When an O atom (bonded to 2 Ga; to 2 Ga and 1 Zn without the defect; 3.12 Å from the defect) at interstitial H (charge -1; as a hydroxyl; nearest metals Ga at 2.4 Å, Zn at 2.6 Å, Zn at 2.7 Å, Zn at 2.8 Å and Zn at 2.8 Å) in amorphous gallium-zinc oxide (1:5 Ga:Zn) is calculated with DFT-r2SCAN (remark: not checked against measurements; a learned potential made the glass; metals trap two of the electrons, and in HSE06 such forms are almost never as stable as charge +1; includes a lasting rearrangement of the glass; without the cell's charged background, about 0.2 eV higher per unit of positive charge; with the core hole its sign may differ), the O 1s binding energy shift without final-state effects, relative to the O average in the defect-free film is -0.54 eV and the initial-state oxygen 1s core-electron binding energy minus that of the same atom without the defect is -0.85 eV.
We ran r2SCAN with semicore states on an O atom (bonded to 1 In and 2 Ga at 1.79 to 2.17 Å) in amorphous In-Ga-Zn-O (In:Ga:Zn = 1:3:2) (pristine structure from quench run 8) (remark: such values missed their lab check; a learned potential made the glass; the sign means little, as η is near 1) and found that its oxygen-17 quadrupolar coupling C_Q is -5.46 MHz.
When a Zn atom (bonded to 4 O; 3.69 Å from the defect) at an O vacancy holding one H (charge -1; as H on metal; the missing O was bonded to 3 In; nearest metals In at 1.8 Å, In at 2.0 Å, In at 3.0 Å, In at 3.5 Å and Zn at 3.5 Å) in amorphous indium-zinc oxide (2:1 In:Zn) is calculated with DFT-r2SCAN (remark: not checked against measurements; a learned potential made the glass; it may ionize in a larger cell; metals trap two of the electrons, and in HSE06 such forms are almost never as stable as charge +1; includes a lasting rearrangement of the glass; without the cell's charged background, about 0.2 eV higher per unit of positive charge; with the core hole its sign may differ), the Zn 1s binding energy shift without final-state effects, relative to the Zn average in the defect-free film is 0.14 eV and the initial-state zinc 1s core-electron binding energy minus that of the same atom without the defect is -0.14 eV.
When the 108 O atoms in amorphous indium-gallium oxide (1:2 In:Ga) (pristine structure from quench run 8) is calculated with DFT-r2SCAN (remark: not checked against measurements; a learned potential made the glass), the rms deviation of per-atom initial-state O 1s shifts from their mean is 0.41 eV, the lowest initial-state O 1s core-level shift (CLS) with respect to the mean binding energy is -1.18 eV and the highest initial-state O 1s binding energy minus the mean for the same atoms is 0.97 eV.
We ran DFT-r2SCAN on fluorine trapped by the platinum vacancy in intermetallic PtAl2 [#225] (F at a site neighboring 2 Al) (remark: not checked against measurements; the lowest interstitial has a host atom off its site, which may take a high barrier to reach; in the undisturbed crystal it would dissolve less, bind to vacancies more strongly and perhaps move faster) and found that its interstitial F–vacancy binding energy without zero-point correction (positive = attractive) is 1.80 eV and its E_b of interstitial F to the vacancy (with ZPE, E_b > 0 for attraction) is 1.81 eV.
We ran rev-vdW-DF2 on the reaction AlCpCl2* → AlCpCl* + Cl* on Al/Cu-terminated η2-CuAl(001) (axes b < c < a) and found that its r(Al···Cl) of the scissile bond in the transition structure is 2.93 Å, its rigid-slab imaginary frequency at the first-order saddle point, given as a positive number is 43 1/cm, its net atomic Bader charges summed over the adsorbate in the transition state is -0.73 e and its ΔE_ZPE‡ for the forward reaction is 0.00 eV.
We ran PBE0-D3(BJ)/SMD//B3LYP-D4 on the wet-etch reaction in which aqueous HF2⁻ breaks the Si-Si bond of silicon modeled as a Si(SiH3)F2-SiH3 cluster (with 6 extra explicit water molecules and 1 M etchant, via an associative route) (remark: this method missed its lab check) and found that its relative Gibbs energy of the pre-reactive complex (25 °C, separated reactants as zero) is 25.0 kJ/mol, its ΔG‡(TS1) vs. separated reactants (Si–F formation, 25 °C) is 34.0 kJ/mol, its Gibbs free energy of the first intermediate (adduct) relative to the separated reactants at 25 °C is 4.6 kJ/mol, its Gibbs free energy of TS2 (Si–F bond formation with H transfer) relative to the separated reactants at 25 °C is 41.3 kJ/mol, its Gibbs energy ΔG of the 2nd intermediate (addition complex) relative to the infinitely separated reactants at 25 °C is 17.2 kJ/mol and its free energy of the third intermediate, with the bond cleaved and a new group attached to the centre, with respect to the isolated reactants at 25 °C is 34.8 kJ/mol.
We ran DFT-HSE06 on substitutional oxygen on the carbon site neighboring substitutional titanium on the silicon site in 4H-SiC (lowest-energy configuration for each charge state) (remark: the spin is unsure; not checked against measurements) and found that its change in defect formation energy at -1.5% volumetric strain under hydrostatic deformation, charge state 0 is 127 meV, its change in defect formation energy at +1.5% volumetric strain under hydrostatic deformation, charge state 0 is -127 meV, its ΔE_form (-2% biaxial strain, (001) plane, q = 0) is 180 meV, its ΔE_form (+2% biaxial strain, (001) plane, q = 0) is -220 meV, its strain-induced shift in formation energy for the lowest-energy defect orientation, uniaxial stress along [100], -1% strain, q = 0 is -18 meV and its strain-induced shift in formation energy for the lowest-energy defect orientation, uniaxial stress along [100], +1% strain, q = 0 is -70 meV.
When the reaction O-H* + ZnEt2 → O-ZnEt* + C2H6 (first ligand exchange) on hydroxylated α-Al2O3(0001), with 5.1 terminal OH and 5.1 bridging OH per nm² (in-plane supercell area of 1.37 nm²) is calculated with r2SCAN+rVV10 (remark: this method missed its lab check on barriers), the ΔE‡ relative to the adsorbed reactants is 0.59 eV, the barrier height measured from the separated reactants is -0.18 eV, the reverse activation barrier E_a,r with respect to the adsorbed products is 2.01 eV and the overall barrier height including desorption, max(E_j − E_i) over all states i and later states j is 0.59 eV.
When the bond-breaking step Ir(CH2CHCH2)(CO)3* → Ir(CH2CHCH)(CO)3* + hydrogen adatom on iridium (111) with a preadsorbed NH density of 5.6 nm⁻² (in-plane cell area 1.61 nm²) is calculated with optB88-vdW//rev-vdW-DF2 (remark: the same calculation in rev-vdW-DF2 missed its lab check on clean surfaces' barriers; the layer has a lower arrangement that the search missed; the barrier may be far too high, as the path may not begin at the reactant's lowest pose; the layer rearranges into a higher form than its reference, and a lower one may exist; the search may have missed a lower arrangement of the layer; the clean surface was searched harder than the layer), the transition-state energy relative to that on the clean surface, both referenced to the gas phase is 1.10 eV.
When a self-supporting film (orientation (101), thickness 1.13 nm) of tungsten nitride (W2N) [#141] (18 atomic planes, top and bottom surfaces W-terminated, each truncated 0.94 Å outside the adjacent N/W plane) is calculated with DFT-r2SCAN (remark: magnetic here, unlike the bulk, perhaps spuriously), the relaxed interlayer distance between layers 1 and 2 from the top is 0.690 Å, the relaxed interlayer distance between layers 2 and 3 from the top (negative because their order is reversed) is -0.112 Å and the relaxed interlayer distance between layers 3 and 4 from the top is 1.092 Å.
We ran HSE06 ΔSCF on r2SCAN+rVV10 geometries on an N atom (in C2H9N2Si; bonded to 2 H and Si; accepting an H bond from O, donating an H bond to O) of the adsorbed product of the step O-SiH(NMe2)2* + NH3 → O-SiH(NH2)(NMe2)* + HNMe2 (earlier: SiH(NMe2)3 binds at O-H and loses NMe2 as HNMe2) on (101)-oriented α-cristobalite SiO2 with a single-silanol surface concentration of 4.9 × 10¹⁴ cm⁻² (adsorption density 0.61 nm⁻²) (remark: not checked against measurements; the product may have lower forms) and found that its ΔBE(N 1s) vs. gas-phase NH3 (reference N bonded to 3 H) is -0.69 eV.
We ran HSE06 on r2SCAN geometries on a Zn atom (bonded to 4 O; 3.48 Å from the defect) at interstitial H (charge -1; as H on metal; nearest metals In at 1.8 Å, Ga at 2.2 Å, Zn at 2.6 Å, Zn at 2.7 Å and Ga at 2.9 Å) in amorphous In-Ga-Zn-O (In:Ga:Zn = 5:1:6) (remark: such values missed their lab check; a learned potential made the glass; usually not the lowest form at this charge; the sign means little, as η is near 1) and found that its zinc-67 quadrupolar coupling C_Q is 27.6 MHz.
We ran r2SCAN+rVV10//rev-vdW-DF2 on MoH2Cp2 adsorbed on Mo(110) precovered with 6.8 O per nm² (in-plane cell area 1.75 nm²) (remark: the same calculation in rev-vdW-DF2 missed its lab check on clean surfaces; an adsorbate's ring lies on the surface, and has nearly left its metal; an adsorbed state may be short-lived; it may split as it lands) and found that its change in E_ads with respect to the pristine surface (positive = less strongly bound) is 0.65 eV.
When argon diffusing interstitially in zirconium nitride (ZrN) [#225] (resting state: Ar_N + kicked-out N, values at the highest TS for 3D diffusion, Ar coordination: 4 N + 6 Zr, off-lattice host N) is calculated with DFT-r2SCAN (remark: rough, from a coarse k-mesh), the defect relaxation volume is 23.7 Å3.
We ran r2SCAN+rVV10 on CoCp2 adsorbed on bare MgO(100) (molecular adsorbate, areal density 0.71 nm⁻²) and found that its shortest non-bonded adsorbate C to surface Mg distance is 2.88 Å, its largest change in Co–C bond distance upon adsorption is -0.026 Å and its maximum adsorption-induced C–C bond length change is 0.012 Å.
We ran rev-vdW-DF2 on solid Cr(C8H10O2)(CO)3 (C8H10O2 has SMILES COc1cccc(OC)c1) (molecular solid, orthorhombic Pnma, 8 formula units per unit cell) (remark: this method missed its lab check on differences between like compounds; the volume may be wrong, to judge by measurements; this functional's sublimation energies depend on the pseudopotentials) and found that its ΔE_sub (static, no vibrations) is 124.1 kJ/mol, its enthalpy of sublimation at 298 K is 118.3 kJ/mol, its intermolecular cohesive energy (molecules fixed in their crystal conformation) is 129.3 kJ/mol and its ΔE_relax (isolated molecule, crystal geometry → optimized geometry) is -5.2 kJ/mol.
We ran harmonic transition-state theory on optB88-vdW//rev-vdW-DF2 on the reaction Ti(N(CH3)2)2Cl2* → Ti(N(CH3)2)2Cl* + Cl* on Si-terminated C54-TiSi2(111) precovered with 13.9 H per nm² (in-plane cell area 1.36 nm²) (remark: the same calculation in rev-vdW-DF2 missed its lab check on clean surfaces' barriers; the surface itself rearranges; may include a further rebuilding of the surface; may be too fast, as any rise to the separated fragments isn't counted) and found that its log10(k_1/s⁻¹), forward step, T = 200 °C is 1.5, its log10(k_1/s⁻¹), forward step, T = 300 °C is 3.3 and its log10(k_1/s⁻¹), forward step, T = 400 °C is 4.6.
We ran HSE06 ΔSCF on r2SCAN+rVV10 geometries on an O atom (in ClMoO2; bonded to Mo; one of 2 alike) of the adsorbed product of the step S-H* + MoO2Cl2 → S-MoO2Cl* + HCl on Ge(100)-(2×1) with one SH and one H coadsorbed on each dimer in a non-alternating arrangement along the row (adsorption density 0.78 nm⁻²) (remark: its lab check passed, but had no case like this; the product may have lower forms; less sure, as electrons probably drifted into a level that the hole pulls down) and found that its O 1s binding energy (referenced to the vacuum level of the adsorbate-free surface, calibrated to one measured line) is 535.61 eV.
When an ordered monolayer of the sulfonic acid C8H18O3S (R-SO3H → RSO3* + H*, R = octyl, H* on a surface anion) on bare tetragonal SrTiO3(001), TiO2-ended (4.95 molecules per nm², 3 per cell) is calculated with optB88-vdW on rev-vdW-DF2 geometries (remark: this kind of calculation missed its lab check; such changes were mostly too negative), the work function shift ΔΦ on coating (vacuum-level step, excluding band bending) is -0.35 eV.
When MeOH adsorbed on Si(100)-(2×1), with one Br on each dimer atom (molecular adsorbate, areal density 0.85 nm⁻²) is calculated with r2SCAN+rVV10, the net charge of the adsorbed species by Bader partitioning is -0.01 e and the vacuum level shift upon adsorption is 0.06 eV.
We ran rev-vdW-DF2 on the reaction Ta((CH3)3CN)(N(CH3)2)2(NH2)* → Ta((CH3)3CN)(HN(CH3)2)(N(CH3)2)(NH)* on N-terminated ε-TaN(10-11) (remark: the barrier may be far too high, as the path may not begin at the reactant's lowest pose) and found that its ΔE_ZPE‡ for the forward reaction is -0.20 eV.
When OH/GaN(0001), H on 3/4 of the outermost Ga atoms (molecular adsorbate, areal density 0.95 nm⁻²) is calculated with r2SCAN+rVV10 (remark: a self-trapped state could be lower; the gap nearly closes, so it's sensitive to the cell and method; the slab has an unscreened polarization field; at best metastable, as a reacted form is lower in r2SCAN+rVV10; a bond of the surface opens), the surface distortion energy is 0.89 eV, the E(adsorbate in adsorbed geometry) − E(relaxed free adsorbate) is 0.01 eV, the interaction energy (E_int) of the distorted fragments, adsorbate and surface is -2.85 eV, the dispersion component of the adsorption energy from the nonlocal correlation functional is -0.10 eV, the change in zero-point energy upon adsorption is 0.12 eV and the highest harmonic wavenumber of the adsorbate is 3835 1/cm.
We ran DFT-r2SCAN on a Zn atom (bonded to 4 O and 1 H; to 4 O without the defect; 1.99 Å from the defect) at an O vacancy with one H 2.8 Å away (charge -1; as H on metal; the missing O was bonded to 1 In, 1 Ga and 2 Zn; the metals nearest to the vacant site are Ga at 1.5 Å, In at 1.8 Å, Zn at 2.7 Å, Zn at 2.9 Å and Zn at 3.0 Å) in amorphous In-Ga-Zn oxide (In:Ga:Zn = 3:1:2) (remark: such values missed their lab check; a learned potential made the glass; it may ionize in a larger cell; metals trap two of the electrons, and in HSE06 such forms are almost never as stable as charge +1; the sign means little, as η is near 1) and found that its zinc-67 quadrupolar coupling C_Q is 10.1 MHz and its EFG asymmetry parameter η is 0.95.